Relaxed structures from a DFT study of the reaction ZnEt2 → ZnEt* + Et* (dissociative adsorption) on bare RuO2(110)

They can include metastable forms and reference structures, such as a clean host or a free molecule. Learned potentials proposed many of the starting structures, and made any amorphous part.

A slab (C4H10O72Ru36Zn, net moment 8.9 μB), relaxed in r2SCAN+rVV10 with the first 36 atoms held:
123
Lattice="11.253 0 0 -4.1649 10.4539 0 0 0 27.5" pbc="T T F"
O 0 0 6
O 8.683 1.742 6
O 6.114 3.484 6
O 3.544 5.227 6
O 0.975 6.969 6
O -1.594 8.711 6
O 2.367 0.725 7.229
Ru 4.341 0.871 7.229
Ru 9.968 0.871 7.229
O 6.316 1.017 7.229
O -0.202 2.468 7.229
Ru 1.772 2.613 7.229
Ru 7.398 2.613 7.229
O 3.747 2.759 7.229
O 8.481 4.21 7.229
Ru -0.797 4.356 7.229
Ru 4.829 4.356 7.229
O 1.177 4.501 7.229
O 5.911 5.952 7.229
Ru 2.26 6.098 7.229
Ru 7.886 6.098 7.229
O -1.392 6.244 7.229
O 3.342 7.694 7.229
Ru -0.31 7.84 7.229
Ru 5.316 7.84 7.229
O 7.291 7.986 7.229
O 0.773 9.436 7.229
Ru -2.879 9.582 7.229
Ru 2.747 9.582 7.229
O 4.721 9.728 7.229
O 0 0 8.457
O 8.683 1.742 8.457
O 6.114 3.484 8.457
O 3.544 5.227 8.457
O 0.975 6.969 8.457
O -1.594 8.711 8.457
O 4.342 0.871 9.101
O 1.772 2.614 9.102
O -0.8 4.353 9.101
O 7.88 6.097 9.106
O 5.314 7.835 9.108
O 2.749 9.577 9.106
Ru 5.627 -0.001 10.324
Ru 3.055 1.739 10.328
Ru 0.487 3.485 10.327
Ru 9.168 5.223 10.325
Ru 6.594 6.971 10.342
Ru 4.035 8.704 10.34
O 1.974 0.142 10.383
O 6.709 1.594 10.385
Ru 8.684 1.738 10.415
O -0.595 1.889 10.375
O 4.138 3.336 10.387
Ru 6.112 3.481 10.429
O 8.087 3.627 10.39
O 1.567 5.082 10.384
Ru 3.541 5.224 10.417
O 5.516 5.371 10.395
O -1.003 6.82 10.369
Ru 0.969 6.969 10.409
O 2.945 7.112 10.392
O 7.682 8.565 10.384
Ru -1.594 8.706 10.413
O 0.379 8.856 10.371
O 5.113 10.303 10.374
Ru 7.086 10.452 10.407
O 4.34 0.866 11.563
O 1.771 2.613 11.565
O -0.799 4.354 11.57
O 7.892 6.106 11.559
O 5.316 7.84 11.601
O 2.743 9.578 11.561
O 11.232 0.003 12.328
O 8.702 1.71 12.345
O 0.941 6.969 12.349
O -1.568 8.692 12.339
O 6.11 3.474 12.355
O 3.52 5.225 12.356
Ru 4.34 0.86 13.418
Ru 1.767 2.613 13.419
Ru -0.798 4.336 13.424
Ru 7.881 6.056 13.414
Ru 2.74 9.575 13.413
Ru 5.305 7.819 13.478
O 2.372 0.735 13.565
O 6.309 0.998 13.584
O -0.186 2.47 13.642
Ru 7.427 2.572 13.59
O 3.734 2.741 13.607
O 8.484 4.189 13.589
Ru 4.794 4.362 13.605
O 1.156 4.478 13.625
O 5.924 5.927 13.574
O -1.414 6.203 13.643
O 3.333 7.712 13.605
O 7.297 7.958 13.613
O 0.776 9.444 13.627
Ru -2.882 9.611 13.554
O 4.693 9.699 13.613
Ru 9.973 0.846 13.708
Ru 2.234 6.109 13.679
Ru -0.307 7.818 13.655
O 8.714 1.688 14.804
O 3.501 5.254 14.769
O 0.954 6.959 14.814
O 7.063 10.433 14.822
O 6.12 3.448 14.899
O -1.605 8.692 14.901
H 5.21 7.06 15.47
H 4.973 1.987 15.808
H 5.381 8.852 15.819
Zn -3.031 8.061 15.864
C 5.733 2.747 16.071
C 5.405 7.84 16.235
H 6.616 2.208 16.432
H 4.323 4.239 16.726
H 4.53 7.745 16.886
C 6.723 7.56 16.953
C 5.179 3.688 17.116
H 6.787 6.52 17.274
H 5.945 4.402 17.424
H 6.791 8.176 17.855
H 4.865 3.122 17.995

A slab (C4H10O72Ru36Zn, net moment 8.9 μB), relaxed in r2SCAN+rVV10 with the first 36 atoms held:
123
Lattice="11.253 0 0 -4.1649 10.4539 0 0 0 27.5" pbc="T T F"
O 0 0 6
O 8.683 1.742 6
O 6.114 3.484 6
O 3.544 5.227 6
O 0.975 6.969 6
O -1.594 8.711 6
O 2.367 0.725 7.229
Ru 4.341 0.871 7.229
Ru 9.968 0.871 7.229
O 6.316 1.017 7.229
O -0.202 2.468 7.229
Ru 1.772 2.613 7.229
Ru 7.398 2.613 7.229
O 3.747 2.759 7.229
O 8.481 4.21 7.229
Ru -0.797 4.356 7.229
Ru 4.829 4.356 7.229
O 1.177 4.501 7.229
O 5.911 5.952 7.229
Ru 2.26 6.098 7.229
Ru 7.886 6.098 7.229
O -1.392 6.244 7.229
O 3.342 7.694 7.229
Ru -0.31 7.84 7.229
Ru 5.316 7.84 7.229
O 7.291 7.986 7.229
O 0.773 9.436 7.229
Ru -2.879 9.582 7.229
Ru 2.747 9.582 7.229
O 4.721 9.728 7.229
O 0 0 8.457
O 8.683 1.742 8.457
O 6.114 3.484 8.457
O 3.544 5.227 8.457
O 0.975 6.969 8.457
O -1.594 8.711 8.457
O 4.342 0.87 9.101
O 1.772 2.615 9.102
O -0.796 4.358 9.101
O 7.881 6.1 9.106
O 5.313 7.836 9.108
O 2.747 9.574 9.106
Ru 3.056 1.74 10.328
Ru 0.487 3.486 10.328
Ru -2.082 5.227 10.324
Ru 6.593 6.972 10.341
Ru 4.035 8.703 10.341
Ru 1.461 10.45 10.323
Ru 11.249 0.001 10.408
O 1.971 0.145 10.381
O 6.71 1.591 10.374
Ru 8.684 1.739 10.412
O -0.597 1.89 10.373
O 4.141 3.335 10.387
Ru 6.117 3.48 10.413
O 8.09 3.629 10.378
O 1.57 5.081 10.391
Ru 3.544 5.223 10.431
O 5.52 5.368 10.395
O -1 6.822 10.377
Ru 0.972 6.968 10.416
O 2.948 7.11 10.397
O 7.679 8.568 10.382
Ru -1.597 8.709 10.411
O 0.378 8.855 10.377
O 5.112 10.304 10.375
O 4.342 0.867 11.562
O 1.768 2.609 11.563
O -0.797 4.357 11.568
O 7.893 6.109 11.559
O 5.315 7.841 11.598
O 2.742 9.575 11.565
O 11.224 0.014 12.338
O 8.687 1.73 12.338
O 6.14 3.447 12.348
O -1.587 8.703 12.326
O 3.544 5.22 12.353
O 0.948 6.975 12.369
Ru 4.345 0.863 13.414
Ru 1.769 2.611 13.419
Ru -0.797 4.346 13.423
Ru 7.878 6.059 13.414
Ru 2.731 9.567 13.418
Ru 5.304 7.824 13.475
O 2.376 0.737 13.572
O 6.303 0.977 13.627
O -0.191 2.483 13.635
O 3.742 2.74 13.58
O 8.497 4.206 13.621
Ru 4.863 4.318 13.588
O 1.171 4.489 13.598
O 5.926 5.927 13.569
Ru 2.232 6.106 13.613
O -1.418 6.217 13.635
O 3.33 7.692 13.594
O 7.292 7.964 13.613
O 0.761 9.446 13.624
Ru -2.886 9.615 13.562
O 4.682 9.702 13.61
Ru 9.948 0.865 13.681
Ru 7.414 2.58 13.685
Ru -0.335 7.839 13.659
O 11.218 0.005 14.783
O 8.684 1.718 14.831
O 6.152 3.434 14.777
O 0.924 6.979 14.751
O 3.557 5.187 14.91
O -1.621 8.698 14.926
H 5.148 7.124 15.455
H 2.466 3.64 15.745
H 5.493 8.89 15.808
Zn -3.02 7.981 15.857
C 3.162 4.445 16.054
C 5.428 7.879 16.22
H 4.058 3.954 16.446
H 1.623 5.823 16.668
C 6.721 7.454 16.915
H 4.558 7.868 16.884
C 2.494 5.321 17.089
H 6.723 6.385 17.138
H 3.188 6.078 17.455
H 2.176 4.709 17.935
H 6.821 7.982 17.867
